According to r2SCAN, Y2IrO6 in P21/c has an atomic volume of 13.0 Å^3/atom.

According to r²SCAN+rVV10, the (20-1) surface of Sb2AsS2 in C2/m (ending in Sb over SbAsS) has an isotropic surface stress f (tensile positive) of 0.0 N/m.

According to r2SCAN, the boron–ruthenium anti-site defect pair in Ru7B3 in P63mc, hexagonal (charge: 0) has a swap energy ΔE_swap for two nearby atoms of 4.89 eV.

According to HSE06, CaZn2As2(0001) surface in P-3m1, trigonal (top layer Zn, then As, from the bulk band edges) has an ionization potential of 4.56 eV.

At the r2SCAN level, a randomly mixed alloy of Fe0.75Ni0.25Si in P213, cubic shows an atomic volume of 10.8 Å^3/atom.

According to r2SCAN, TiTaGeC(0001) surface in P63mc, hexagonal (top layer Ge, then Ta and, on the other side, top layer Ti, then C) has an average surface energy of the two slab faces of 2.27 J/m2 and a mean direction-averaged surface stress (tensile positive) of 2.3 N/m.

According to r²SCAN with HSE06 band edges, Pr on Mg's site in Mg2GeSe4 in Pnma (site 4c at 0.23 0.25 0.5) has a number of unpaired electrons outside 4f shells in charge state +1 of 0.00, a number of unpaired electrons outside 4f shells in charge state 0 of 1 and a number of unpaired electrons outside 4f shells in charge state -1 of 0.00.

At the r²SCAN+rVV10 with HSE06 band edges level, Te vacancy in pyrite-type MgTe2 in Pa-3 (in the growth that favours it most) shows a formation energy in the 0 charge state with the Fermi level at the valence band maximum of 1.28 eV and a formation energy in the -2 charge state with the Fermi level at the valence band maximum of 5.17 eV.